First-principles data

| Crystal | Symmetry | Method | Result |
|---|---|---|---|
| MnFe2AlC | C2/m | r2SCAN | first-neighbor distance r(Fe–C) 1.92 angstrom; first-neighbor distance r(Mn–C) 1.95 angstrom; first-neighbor distance r(Mn–Al) 2.64 angstrom |
| AgScSe2 | R3m | r2SCAN | first-neighbor distance r(Ag–Se) 2.54 angstrom; first-neighbor distance r(Sc–Se) 2.67 angstrom |
| tetragonal ordered Ta$_{0.5}$Nb$_{0.5}$Ru | P4/mmm | r2SCAN | first-neighbor distance r(Ta–Ru) 2.67 angstrom; first-neighbor distance r(Nb–Ru) 2.84 angstrom |
| orthorhombic Ba$_{2}$MgScSe$_{5}$ | Cmc2$_{1}$ | r²SCAN+rVV10 | first-neighbor distance r(Mg–Se) 2.50 angstrom; first-neighbor distance r(Sc–Se) 2.63 angstrom; first-neighbor distance r(Ba–Se) 3.19 angstrom |
| Cs2OsO2Br4 | I4/mmm | r²SCAN+rVV10 | first-neighbor distance r(Os–O) 1.73 angstrom; first-neighbor distance r(Os–Br) 2.56 angstrom; first-neighbor distance r(Cs–Br) 3.66 angstrom |
| monoclinic MgP$_{2}$Pd$_{3}$ | C2/m | r2SCAN | first-neighbor distance r(Pd–P) 2.29 angstrom; first-neighbor distance r(Mg–P) 2.79 angstrom; first-neighbor distance r(Mg–Pd) 2.86 angstrom |
| tetragonal HfIr$_{6}$Ru | P4/mmm | r2SCAN | nearest-neighbour Ir–Ir distance 2.65 angstrom; first-neighbor distance r(Ru–Ir) 2.70 angstrom; first-neighbor distance r(Hf–Ir) 2.76 angstrom |
| monoclinic CoCs$_{6}$O$_{5}$Zn | Cm | r²SCAN+U+rVV10 | first-neighbor distance r(Co–O) 1.82 angstrom; first-neighbor distance r(Zn–O) 1.88 angstrom; first-neighbor distance r(Cs–O) 2.82 angstrom |
| trigonal Ge$_{3}$O$_{25}$P$_{6}$Si$_{2}$ | P$\bar{3}$1c | r2SCAN | first-neighbor distance r(P–O) 1.51 angstrom; first-neighbor distance r(Si–O) 1.60 angstrom; first-neighbor distance r(Ge–O) 1.86 angstrom |
| tetragonal B$_{2}$CFe$_{2}$NY$_{2}$ | P4mm | r2SCAN | first-neighbor distance r(B–N) 1.44 angstrom; first-neighbor distance r(B–C) 1.47 angstrom; first-neighbor distance r(Fe–B) 2.21 angstrom; first-neighbor distance r(Y–N) 2.40 angstrom; first-neighbor distance r(Y–C) 2.41 angstrom |
| tetragonal MnSi$_{2}$TaY$_{2}$ | P$\bar{4}$m2 | r2SCAN | first-neighbor distance r(Mn–Si) 2.63 angstrom; first-neighbor distance r(Ta–Si) 2.63 angstrom; first-neighbor distance r(Y–Si) 2.95 angstrom |
| hexagonal AuGe$_{2}$In$_{6}$ | P$\bar{6}$2m | r2SCAN | first-neighbor distance r(In–Ge) 2.84 angstrom; first-neighbor distance r(Au–In) 2.90 angstrom |
| GdBi2O4At | P4/mmm | r2SCAN | first-neighbor distance r(Bi–O) 2.25 angstrom; first-neighbor distance r(Gd–O) 2.42 angstrom; first-neighbor distance r(Bi–At) 3.72 angstrom |
| rhombohedral FeTi$_{2}$V$_{3}$ | R$\bar{3}$m | r2SCAN | first-neighbor distance r(V–Fe) 2.41 angstrom; first-neighbor distance r(Ti–V) 2.81 angstrom |
| monoclinic AlH$_{6}$Li$_{3}$ | P2$_{1}$/c | r2SCAN | first-neighbor distance r(Al–H) 1.72 angstrom; first-neighbor distance r(Li–H) 1.86 angstrom |
| K3La2SmTe6 | C2/m | r²SCAN+rVV10 | first-neighbor distance r(Sm–Te) 3.16 angstrom; first-neighbor distance r(La–Te) 3.23 angstrom; first-neighbor distance r(K–Te) 3.49 angstrom |